Simulation summary

Formula & Case & Theory & Remark & Result \\
\hline
unmodified ruthenium (0001) & ordered monolayer of the carboxylic acid C12H22O2 (R-COOH → RCOO* + ½ H2, R = undec-10-enyl), 3.97 molecules per nm², 1 per cell & rev-vdW-DF2 & - & total number of gauche linkages in the tails 0 per cell; mean number of surface anchoring bonds 2 per molecule; bond length ⟨r(O_mol–Ru_surf)⟩ 2.10 Å \\
unfunctionalized RuAl(110) & ordered monolayer of the amine C10H6F17N (R-NH2 → RNH2*, R = 1H,1H,2H,2H-perfluorodecyl), 2.66 molecules per nm², 1 per cell & rev-vdW-DF2 & r2SCAN+rVV10's magnetism here may be an artefact & total number of gauche linkages in the tails 0 per cell; mean number of surface anchoring bonds 1 per molecule; distance from the adsorbed molecule's N to the surface Ru it is bonded to 2.24 Å \\
unmodified rhodium (111) & ordered monolayer of the carboxylic acid C11H5F17O2 (R-COOH → RCOO* + ½ H2, R = 1H,1H,2H,2H-perfluorodecyl), 3.22 molecules per nm², 2 per cell & rev-vdW-DF2 & - & total number of gauche linkages in the tails 0 per cell; mean number of surface anchoring bonds 2 per molecule; bond length ⟨r(O_mol–Rh_surf)⟩ 2.08 Å \\
unfunctionalized AlN(10$\bar{1}$0) & ordered monolayer of the thiol C10H5F17S (R-SH → RS* + H*, R = 1H,1H,2H,2H-perfluorodecyl, H* on a surface anion), 2.59 molecules per nm², 2 per cell & rev-vdW-DF2 & a packing with broken molecules is lower, so the layer may not last & total number of gauche linkages in the tails 1 per cell; mean number of surface anchoring bonds 2 per molecule; bond length ⟨r(S_mol–Al_surf)⟩ 2.41 Å; distance from the adsorbed molecule's F to the surface Al it is bonded to 2.16 Å \\
unfunctionalized GaN(10$\bar{1}$0) & ordered monolayer of the thiol C12H23F3S (R-SH → RS* + H*, R = 12,12,12-trifluorododecyl, H* on a surface anion), 3.04 molecules per nm², 1 per cell & rev-vdW-DF2 & - & total number of gauche linkages in the tails 0 per cell; mean number of surface anchoring bonds 1 per molecule; distance from the adsorbed molecule's S to the surface Ga it is bonded to 2.25 Å \\
clean rutile GeO$_2$(110) slab & ordered monolayer of the amine C4H11N (R-NH2 → RNH2*, R = butyl), 2.8 molecules per nm², 1 per cell & rev-vdW-DF2 & sensitive to the slab's thickness & total number of gauche linkages in the tails 0 per cell; mean number of surface anchoring bonds 1 per molecule; distance from the adsorbed molecule's N to the surface Ge it is bonded to 2.08 Å \\
unfunctionalized MgO(100) & ordered monolayer of the amine C18H39N (R-NH2 → RNH2*, R = octadecyl), 4.55 molecules per nm², 2 per cell & rev-vdW-DF2 & - & total number of gauche linkages in the tails 0 per cell; mean number of surface anchoring bonds 1 per molecule; bond length ⟨r(N_mol–Mg_surf)⟩ 2.33 Å \\
unmodified titanium (0001) & ordered monolayer of the phosphonic acid C4H11O3P (R-PO(OH)2 → RPO3H* + ½ H2, R = butyl), 4.49 molecules per nm², 1 per cell & rev-vdW-DF2 & r2SCAN+rVV10's magnetism here may be an artefact; without spin, though the layer may be magnetic & total number of gauche linkages in the tails 0 per cell; mean number of surface anchoring bonds 4 per molecule; bond length ⟨r(O_mol–Ti_surf)⟩ 2.18 Å \\
unmodified platinum (111) & ordered monolayer of the carboxylic acid C13H26O2 (R-COOH → RCOO* + ½ H2, R = dodecyl), 5 molecules per nm², 1 per cell & rev-vdW-DF2 & - & total number of gauche linkages in the tails 0 per cell; mean number of surface anchoring bonds 2 per molecule; bond length ⟨r(O_mol–Pt_surf)⟩ 2.12 Å \\
OH-terminated 4H-SiC(0001), one OH per outermost Si atom & ordered monolayer of the aminosilane C16H34F3NSi (O-H* + R-SiMe2(NMe2) → O-SiMe2R* + HNMe2, R = 12,12,12-trifluorododecyl), 2.04 molecules per nm², 1 per cell & rev-vdW-DF2 & on the hexagonally stacked one of this polytype's two terraces; the reference surface relaxed to a lower form & total number of gauche linkages in the tails 0 per cell; mean number of surface anchoring bonds 1 per molecule; distance from the adsorbed molecule's Si to the surface O it is bonded to 1.69 Å \\
unpassivated tetragonal W$_2$N(001) slab with the β-Mo$_2$N structure & ordered monolayer of the carboxylic acid C19H38O2 (R-COOH → RCOO* + ½ H2, R = octadecyl), 3.64 molecules per nm², 2 per cell & rev-vdW-DF2 & - & total number of gauche linkages in the tails 0 per cell; mean number of surface anchoring bonds 2 per molecule; bond length ⟨r(O_mol–W_surf)⟩ 2.11 Å \\
bare tetragonal SrTiO3(001), SrO-ended & ordered monolayer of the alcohol C10H5F17O (R-OH → RO* + H*, R = 1H,1H,2H,2H-perfluorodecyl, H* on a surface anion), 1.65 molecules per nm², 1 per cell & rev-vdW-DF2 & - & total number of gauche linkages in the tails 1 per cell; mean number of surface anchoring bonds 4 per molecule; bond length ⟨r(O_mol–Sr_surf)⟩ 2.62 Å; bond length ⟨r(F_mol–Sr_surf)⟩ 2.92 Å \\
unmodified nickel (111) & ordered monolayer of the amine C12H27N (R-NH2 → RNH2*, R = dodecyl), 4.81 molecules per nm², 1 per cell & rev-vdW-DF2 & - & total number of gauche linkages in the tails 0 per cell; mean number of surface anchoring bonds 1 per molecule; distance from the adsorbed molecule's N to the surface Ni it is bonded to 2.05 Å \\
clean rutile SnO$_2$(110) slab & ordered monolayer of the thiol C12H23F3S (R-SH → RS* + H*, R = 12,12,12-trifluorododecyl, H* on a surface anion), 2.33 molecules per nm², 1 per cell & rev-vdW-DF2 & sensitive to the slab's thickness & total number of gauche linkages in the tails 0 per cell; mean number of surface anchoring bonds 1 per molecule; distance from the adsorbed molecule's S to the surface Sn it is bonded to 2.50 Å \\
bare w-ZnO(10$\bar{1}$0) & ordered monolayer of the alcohol C10H5F17O (R-OH → RO* + H*, R = 1H,1H,2H,2H-perfluorodecyl, H* on a surface anion), 1.99 molecules per nm², 1 per cell & rev-vdW-DF2 & - & total number of gauche linkages in the tails 0 per cell; mean number of surface anchoring bonds 2 per molecule; bond length ⟨r(O_mol–Zn_surf)⟩ 2.03 Å \\
bare Au(111) & ordered monolayer of the carboxylic acid C13H23F3O2 (R-COOH → RCOO* + ½ H2, R = 12,12,12-trifluorododecyl), 3.92 molecules per nm², 2 per cell & rev-vdW-DF2 & without the herringbone reconstruction & total number of gauche linkages in the tails 0 per cell; mean number of surface anchoring bonds 2 per molecule; bond length ⟨r(O_mol–Au_surf)⟩ 2.25 Å \\